Computed values

* Cu/Mo(211) (single adatom): r²SCAN+rVV10 (remark: the slab's magnetism may be an artefact) shortest distance to an Mo atom at the most stable adsorption site 2.47 Å, height above the topmost atom of the clean surface at the most stable adsorption site 1.13 Å, Bader charge at the most stable site -0.36 e, Hirshfeld spin moment (absolute value) of the adsorbed atom at its global-minimum adsorption site 0.01 μB